Simulation summary

Mg4SSe2Te (No. 25) was studied in WC, where its VRH shear modulus G equals 13.56 GPa, its isotropic Young's modulus in the Voigt–Reuss–Hill (VRH) scheme equals 37.00 GPa, its Poisson's ratio (Hill) equals 0.365, its polycrystalline longitudinal sound velocity equals 4.505 km/s and its transverse elastic wave velocity in the polycrystal equals 2.078 km/s.

Within r2SCAN, MgY3O (No. 221) is found to have a VRH shear modulus G of 53.53 GPa, an isotropic Young's modulus in the Voigt–Reuss–Hill (VRH) scheme of 129.6 GPa, an elastic stiffness coefficient c11 of 133.2 GPa, an elastic stiffness coefficient c12 of 45.11 GPa, an elastic stiffness coefficient c44 of 60.96 GPa and a Poisson's ratio (Hill) of 0.210.

Within PET-OMAD-S (machine-learned potential), SrAuZnGa2 (No. 119) is found to have a VRH shear modulus G of 28.41 GPa, an isotropic Young's modulus in the Voigt–Reuss–Hill (VRH) scheme of 74.24 GPa, an elastic stiffness coefficient c11 of 111.3 GPa, an elastic stiffness coefficient c12 of 22.33 GPa, an elastic stiffness coefficient c13 of 51.30 GPa and an elastic stiffness coefficient c33 of 109.0 GPa.

Within SevenNet-0 (machine-learned potential), YGaO2S (P4mm) is found to have a VRH shear modulus G of 41.76 GPa, an isotropic Young's modulus in the Voigt–Reuss–Hill (VRH) scheme of 108.3 GPa, an elastic stiffness coefficient c11 of 168.4 GPa, an elastic stiffness coefficient c12 of 76.75 GPa, an elastic stiffness coefficient c13 of 49.17 GPa and an elastic stiffness coefficient c33 of 126.4 GPa.

Within MACE-MPA-0 (machine-learned potential), Ta3NbNi2 (No. 42) is found to have a VRH shear modulus G of 58.06 GPa, an isotropic Young's modulus in the Voigt–Reuss–Hill (VRH) scheme of 160.4 GPa, a highest Γ-point phonon frequency of the simulation cell of 246.2 cm⁻¹, a mixing enthalpy with respect to I4/mcm Ta2Ni and I4/mcm Nb2Ni of -2.348 meV per atom, a Poisson's ratio (Hill) of 0.381 and a polycrystalline longitudinal sound velocity of 4.793 km/s.

Within SevenNet-l3i5 (machine-learned potential), Co2RhNi3Mg6 (No. 71) is found to have a VRH shear modulus G of 32.28 GPa, an isotropic Young's modulus in the Voigt–Reuss–Hill (VRH) scheme of 87.42 GPa, a Poisson's ratio (Hill) of 0.354, a polycrystalline longitudinal sound velocity of 5.211 km/s, a transverse elastic wave velocity in the polycrystal of 2.477 km/s and a θ_D^el of 342.0 K.

Within BEEF-vdW, In3AlAs2Sb2 (No. 35) is found to have a VRH shear modulus G of 22.43 GPa, an isotropic Young's modulus in the Voigt–Reuss–Hill (VRH) scheme of 57.21 GPa, a Poisson's ratio (Hill) of 0.275, a calculated Vickers hardness (empirical relation) of 3.386 GPa, a polycrystalline longitudinal sound velocity of 3.812 km/s and a transverse elastic wave velocity in the polycrystal of 2.123 km/s.

marcasite-type iron diselenide (at 8 GPa) was studied in r2SCAN, where its VRH shear modulus G equals 116.1 GPa, its isotropic Young's modulus in the Voigt–Reuss–Hill (VRH) scheme equals 281.6 GPa, its Poisson's ratio (Hill) equals 0.212, its polycrystalline longitudinal sound velocity equals 6.465 km/s and its transverse elastic wave velocity in the polycrystal equals 3.907 km/s.

Ti3Ru2Ir (No. 123) was studied in PET-OMAD-S (machine-learned potential), where its VRH shear modulus G equals 84.93 GPa, its isotropic Young's modulus in the Voigt–Reuss–Hill (VRH) scheme equals 224.7 GPa, its elastic stiffness coefficient c11 equals 302.6 GPa, its elastic stiffness coefficient c12 equals 172.3 GPa, its elastic stiffness coefficient c13 equals 156.1 GPa and its elastic stiffness coefficient c33 equals 329.8 GPa.

Within MACE-MPA-0 (machine-learned potential), Pb3CdS2Se2 (No. 166) is found to have a VRH shear modulus G of 14.59 GPa, an isotropic Young's modulus in the Voigt–Reuss–Hill (VRH) scheme of 39.95 GPa, an elastic stiffness coefficient c11 of 63.00 GPa, an elastic stiffness coefficient c12 of 46.30 GPa, an elastic stiffness coefficient c13 of 40.93 GPa and an elastic stiffness coefficient c33 of 74.88 GPa.

In3AlAsSb3 (Pm) was studied in SOGGA, where its VRH shear modulus G equals 22.36 GPa, its isotropic Young's modulus in the Voigt–Reuss–Hill (VRH) scheme equals 58.27 GPa, its Poisson's ratio (Hill) equals 0.303, its calculated Vickers hardness (empirical relation) equals 3.377 GPa, its polycrystalline longitudinal sound velocity equals 3.828 km/s and its transverse elastic wave velocity in the polycrystal equals 2.036 km/s.

Ta3W2Ti (No. 156) was studied in EAM (force field), where its VRH shear modulus G equals 83.84 GPa, its isotropic Young's modulus in the Voigt–Reuss–Hill (VRH) scheme equals 220.6 GPa, its elastic stiffness coefficient c11 equals 328.8 GPa, its elastic stiffness coefficient c12 equals 145.5 GPa, its elastic stiffness coefficient c13 equals 127.8 GPa and its elastic stiffness coefficient c33 equals 335.1 GPa.

MgZnHg2O4 (No. 2) was studied in SevenNet-0 (machine-learned potential), where its VRH shear modulus G equals 26.66 GPa, its isotropic Young's modulus in the Voigt–Reuss–Hill (VRH) scheme equals 71.77 GPa, its highest Γ-point phonon frequency of the simulation cell equals 622.9 cm⁻¹, its mixing enthalpy with respect to C2/c MgHgO2 and C2/c ZnHgO2 equals -4.283 meV per atom, its Poisson's ratio (Hill) equals 0.346 and its polycrystalline longitudinal sound velocity equals 3.685 km/s.

TiNbV4 (No. 216) was studied in SevenNet-0 (machine-learned potential), where its VRH shear modulus G equals 36.10 GPa, its isotropic Young's modulus in the Voigt–Reuss–Hill (VRH) scheme equals 101.3 GPa, its elastic stiffness coefficient c11 equals 220.1 GPa, its elastic stiffness coefficient c12 equals 152.1 GPa, its elastic stiffness coefficient c44 equals 37.56 GPa and its Poisson's ratio (Hill) equals 0.403.

Ca2Au2AsP (No. 156) was studied in PET-MAD-S 1.6 (machine-learned potential), where its VRH shear modulus G equals 33.51 GPa, its isotropic Young's modulus in the Voigt–Reuss–Hill (VRH) scheme equals 86.27 GPa, its elastic stiffness coefficient c11 equals 148.6 GPa, its elastic stiffness coefficient c12 equals 70.79 GPa, its elastic stiffness coefficient c13 equals 31.45 GPa and its elastic stiffness coefficient c33 equals 84.38 GPa.

Within PBEsol, Cu2TlAlSe2S2 (P1) is found to have a VRH shear modulus G of 25.24 GPa, an isotropic Young's modulus in the Voigt–Reuss–Hill (VRH) scheme of 67.56 GPa, a highest Γ-point phonon frequency of the simulation cell of 406.3 cm⁻¹, a mixing enthalpy with respect to I-4 Cu2TlAlSe4 and I-4 Cu2TlAlS4 of 1.498 meV per atom, a Poisson's ratio (Hill) of 0.338 and a polycrystalline longitudinal sound velocity of 4.284 km/s.